Computed values

Compound  Symmetry  System  Functional  Result
BiCoO(PO$_{4}$)  P2$_{1}$/c, #14  -  r2SCAN+U, with HSE06's ε∞  static permittivity 14
Co17P8  Fm-3m  -  r2SCAN  bulk modulus 238 GPa
Ti$_{3}$Mo$_{4}$C$_{7}$  P3m1, #156  -  r2SCAN  energy of formation -0.5 eV per atom
RaBa11Te4O24  I41/a  temperature: 300  r2SCAN+rVV10  lattice thermal conductivity along c at 300 K by the Boltzmann equation in r2SCAN 0.63 W/(m K)
GeSiSb  R-3m, #166  -  r2SCAN+D4  volume 26 Å³ per atom
NaLaSn$_{2}$(P$_{2}$S$_{6}$)$_{2}$  P1, #1  -  r2SCAN  net moment 0.0 μB per atom
CaCo$_{5}$O$_{10}$  C2/c, #15  temperature: 300  r2SCAN+U  share of the heat-carrying phonons' scattering that is by four-phonon collisions at 300 K by the Boltzmann equation in r2SCAN+U 4.0 %; free path beyond which half of the heat is carried at 300 K by the Boltzmann equation in r2SCAN+U 38.5 nm
GdGaTeO$_{6}$  P312, #149  temperature: 300  Boltzmann equation in PET-OMat, on a structure that the potential relaxed and DFT didn't  mean lattice thermal conductivity at 300 K by the Boltzmann equation in a learned potential 7.34 W/(m K); lattice thermal conductivity in its best direction at 300 K by the Boltzmann equation in a learned potential 7.72 W/(m K); lattice thermal conductivity in its worst direction at 300 K by the Boltzmann equation in a learned potential 6.56 W/(m K); ratio of the best direction's lattice thermal conductivity to the worst's at 300 K by the Boltzmann equation in a learned potential 1.18; mean lattice thermal conductivity with one isotope of each element at 300 K by the Boltzmann equation in a learned potential 7.43 W/(m K); mean width of the phonons, as a share of their frequency, at 300 K by the Boltzmann equation in a learned potential 1.44 %
Ag$_{3}$PS$_{4}$  C2, #5  -  r2SCAN+rVV10  energy of formation -0.2 eV per atom
olivine-type BeAl$_{2}$O$_{4}$  -  -  DD-r2SCANH  excess of the least direct gap over the band gap by DD-r2SCANH 0.00 eV
Mg$_{3}$BiN  P6$_{3}$/mmc, #194  -  r2SCAN  volume 19 Å³ per atom
sodium scandium sulfide (NaSc3S4)  Cmmm, no. 65  -  r2SCAN+rVV10  calculated band gap 0.0 eV